First-principles data

Within r²SCAN, O7Si2 [R-3m] is found to have a density of 1.79 g/cm³, an energy above competing phases of 639 meV/atom and a cohesive energy of 4.63 eV/atom.
Within r2SCAN+rVV10, In7Ir9S24 [C2/m] (no spin) is found to have a density of 6.71 g/cm³ and a cohesive energy of 4.58 eV/atom.
Within r2SCAN+U, Cu3Li2Na3O12Ti4 [C2/m] is found to have a density of 4.14 g/cm³ and an energy above competing phases of 24 meV/atom.
In2SnTe3 [P-3m1] was studied in r2SCAN+rVV10, where its density equals 6.63 g/cm³, its energy above competing phases equals 47 meV/atom, its cohesive energy equals 3.03 eV/atom and its states at Fermi level equals 0.46 per eV per atom.
Within SCAN, HIr3Sc [Pm-3m] is found to have a density of 16.89 g/cm³ and a states at Fermi level of 0.49 per eV per atom.
cubic barium thorate was studied in r²SCAN, where its density equals 7.24 g/cm³, its energy above competing phases equals 110 meV/atom and its cohesive energy equals 6.83 eV/atom. In the lab, it shows a density of 7.63 g/cm³ (cubic perovskite, theoretical density).
Bi2Ca7Si2 [R-3m] was studied in r²SCAN, where its density equals 3.45 g/cm³, its energy above competing phases equals 42 meV/atom and its cohesive energy equals 3.35 eV/atom.
BIr3Sc [Pbam] was studied in r²SCAN, where its density equals 15.49 g/cm³, its energy above competing phases equals 42 meV/atom, its cohesive energy equals 7.07 eV/atom and its states at Fermi level equals 0.41 per eV per atom.
Within r²SCAN, zinc-blende cobalt mononitride is found to have a density of 6.30 g/cm³, an energy above competing phases of 119 meV/atom, a cohesive energy of 4.65 eV/atom and a states at Fermi level of 0.47 per eV per atom.
Within r²SCAN, Be3Pd4Si [R3] is found to have a density of 8.25 g/cm³, a cohesive energy of 4.56 eV/atom and a states at Fermi level of 0.332 per eV per atom.
Within r2SCAN+U, Cu2K2O9Se3 [C2/m] is found to have a density of 4.21 g/cm³ and an energy above competing phases of 0 meV/atom.
FIn2O2 [Ibca] was studied in r2SCAN+rVV10, where its density equals 6.49 g/cm³, its energy above competing phases equals 207 meV/atom, its cohesive energy equals 4.22 eV/atom and its states at Fermi level equals 0.13 per eV per atom.